Calculated properties

anatase TiO2 with 1 Be for Ti and 2 F for O in 8 formula units, lowest arrangement found, stress-free, space group P1, the ideal anatase cell's axes a ≤ b by LDA (remark: the same calculation in r2SCAN+rVV10 missed its lab check; the cell is polar, so this may be a frozen ferroelectric's response) => soft-mode share of the ionic permittivity along c 0.12